* cyclo[CH2CH2CH2CH2CH2CH2CHCH] on the Al/Cu-terminated η2-CuAl(001) surface (b < c < a setting): rev-vdW-DF2 shortest bond from adsorbate C to surface Al 2.04 Å, longest C-C bond length within the adsorbate 1.54 Å
* CO on AlN(0001) carrying F at a 3:4 ratio to the top Al atoms, molecular adsorbate, areal density 1.00 nm⁻²: r2SCAN+rVV10 (remark: the slab has an unscreened polarization field; a bond of the surface opens) shortest bond from adsorbate C to surface Al 2.12 Å, largest change in C-O bond length on adsorption -0.011 Å
* Ru(acac)3 adsorbed on Al-terminated RuAl(100) precovered with 1.9 CH3CH(CH2)CH3 per nm², 1.61 nm² cell, acac: acetylacetonate: rev-vdW-DF2 shortest bond from adsorbate C to surface Al 2.14 Å, shortest bond from adsorbate O to surface Al 1.84 Å, longest C-C bond length within the adsorbate 1.52 Å, longest Ru-O bond length within the adsorbate 2.38 Å, longest C-O bond length within the adsorbate 1.46 Å